At the r2SCAN level, ordered Ta0.8Nb0.2 (I4/m, no. 87) shows a lattice parameter a of 7.387 Å and a length of lattice vector c of 3.307 Å.
According to optB86b-vdW, a neutral Pt interstitial in Hf2PtAl2 (P4/mbm) (40-atom cell, from the pure elements) (remark: doubtful: it includes the strain energy of another functional's geometry) has an energy of formation of -1.6 eV.
At the r2SCAN+SOC level, a substitutional P impurity at the Si site (P_Si) in C4SiTaZr2 (P3m1, no. 156) (sublattice concentration 1/4) shows a ΔE_sub of 1.5 eV.
At the HSE06 level, a neutral O vacancy (site 3 of 3) in Mg5ZnO6 (P-3m1) (48-atom cell, from the pure elements) (remark: doubtful: it includes the strain energy of another functional's geometry) shows an energy of formation of 5.5 eV.
At the r2SCAN level, Cd substituting for Fe in LiFeSn2O6 (C2/c) (1 in 4) (remark: not the ground state) shows a ΔE_sub of 2.2 eV.
At the DD-r2SCANH level, O3SnZn (R32, no. 155) shows a calculated width of the largest electronic gap close to EF of 4.024 eV and a calculated HOMO-LUMO energy gap ΔEHL of 4.024 eV. In experiments on O3SnZn (phase not stated), the band gap is 3.5 eV (1e+20 carriers per cm³).
At the r2SCAN level, the (001) face of RhSb2 (P21/c, no. 14) (6.0 Å slab) shows a ⟨dNN⟩ of 2.580 Å, a separation of the film's two opposite outermost atomic planes of 3.627 Å and a minimum distance between any two atoms of 2.549 Å.
According to r2SCAN, a substitutional Sr impurity at the Ba site (Sr_Ba) in Ba2In4SnZn3 (P-4m2, no. 115) (x_Sr = 25%) (remark: doubtful: the k-mesh, or the interpolation on it, may be too coarse) has a ΔV_atom/V_atom of -1.919 %.
According to r2SCAN+rVV10, the (110) face of Ga2MnO4 (C2/m, no. 12) (5.7 Å slab) (remark: not the ground state) has an E_vac − E_CBM of 3.8 eV.
According to HISS+SOC, a sheet of Al2Te5 (C2/m) (3 layers) has an E_vac − E_CBM of 3.6 eV.
At the r2SCAN+D3(BJ)-ATM level, a substitutional Ag impurity at the Pd site (Ag_Pd) (next to 4 Cu, 4 Mg and 6 Pd) in CuMg4Pd5 (P4/mmm, no. 123) (sublattice concentration 1/20) shows a ΔE_sub of 0.8 eV.
According to PBEsol+U, a substitutional Cr impurity at the Si site (Cr_Si) in MgO3Si post-perovskite (x_Cr = 25%) has a total magnetization of the cell of 2 Bohr magnetons and a highest spin moment of any atom of 2.141 Bohr magnetons.
According to r2SCAN, Y2FeAl4Ga2 (I4/mmm) (remark: doubtful) has a compression modulus of 87 GPa.
At the PET-OMat-S (machine-learned potential) level, the (110) face of Ba3Ga2 (C2/c, no. 15) (18.4 Å slab) shows a surface energy of 0.2 J m-2.
According to r2SCAN, a neutral Ga-on-Al antisite defect (Ga_Al) (site 2 of 2) in Al2Ga6P5Sb3 (R3m, no. 160) (supercell size: 48 atoms, reference: pure elements) has an energy of formation of 0.1 eV.
At the HSE06 level, a substitutional Zn impurity at the Pb site (Zn_Pb) in scrutinyite (O2Pb) (sublattice concentration 1/8) shows a calculated HOMO-LUMO energy gap ΔEHL of 0.000 eV, a total magnetization of the cell of 2 Bohr magnetons and a highest spin moment of any atom of 0.492 Bohr magnetons.
According to r2SCAN-L, C5NSi5W (P1, no. 1) (distant pair) (remark: doubtful: it includes the strain energy of another functional's geometry) has a pairwise interaction energy ΔE_int (positive = repulsive) of -0.088 eV.
According to PBEsol, the (11-20) face of LiNbO2 (R3m, no. 160) (10.1 Å slab) has a VBM depth below vacuum of 3.0 eV.
At the r2SCAN level, In2N8Sc3Y3 (P2/m, no. 10) shows a lattice parameter a of 5.745 Å, a b lattice parameter of 3.328 Å and a length of lattice vector c of 10.96 Å.
According to r2SCAN, As4HfPd4TiZr (P1, no. 1) has a lattice parameter a of 3.866 Å, a b lattice parameter of 6.511 Å and a length of lattice vector c of 7.670 Å.
According to r2SCAN+D3(BJ)-ATM, a substitutional P impurity at the O site (P_O) (site 1 of 4) in B2CsO6Ta (Pmn21, no. 31) (sublattice concentration 1/24) has a ΔE_sub of 6.7 eV.
According to r2SCAN, Ge2SiSn3 (Pmm2, no. 25) has a lattice parameter a of 4.285 Å, a b lattice parameter of 4.296 Å and a length of lattice vector c of 18.40 Å.
At the r2SCAN level, Br substituting for P in CdSiP2 (I-42d) (1 in 16) shows a ΔE_sub of 1.7 eV.
At the HSE06 level, a substitutional C impurity at the N site (C_N) in Co3NRh (Pm-3m, no. 221) (sublattice concentration 1/8) shows a highest spin moment of any atom of 2.114 Bohr magnetons.
According to HSE06, the (110) face of Bi2O6Se (Ccce, no. 68) (10.7 Å slab) has a calculated band-gap energy of 4.1 eV.
At the HSE06 level, a neutral As vacancy (site 1 of 3) in In5AlAs3Sb3 (Pm) (24-atom cell) shows a calculated HOMO-LUMO energy gap ΔEHL of 0.000 eV.
According to HSE06, the neutral Cr vacancy (V_Cr) in Ca2CrO6Ta (C2/m, no. 12) (supercell size: 40 atoms, reference: pure elements) (remark: not the ground state; doubtful: it includes the strain energy of another functional's geometry) has an energy of formation of 10.4 eV.
At the PBEsol level, V7Ru5 (Cmmm) (remark: without LO-TO splitting) shows a highest-frequency Γ mode without LO–TO splitting of 300 1/cm.
According to PBEsol, Al4HfIr5 (P4/mmm, no. 123) has a volume of 14 Å³/atom.
At the r2SCAN level, the neutral Zn vacancy (V_Zn) in La2ScZn (P4mm, no. 99) (32-site supercell) shows an average nearest-neighbor outward relaxation at the defect site of -0.068 Å and a maximum host-atom displacement of 0.206 Å.
According to r2SCAN+rVV10, a substitutional Zn impurity at the Ni site (Zn_Ni) in MgNi4Sc (F-43m, no. 216) (sublattice concentration 1/16) has a density of electronic states g(E) within roughly 0.4 eV on either side of the Fermi level of 0.734 states/eV per atom.
At the HSE06+D3 level, NbS2F2 (P-1) shows a calculated band-gap energy of 2.8 eV.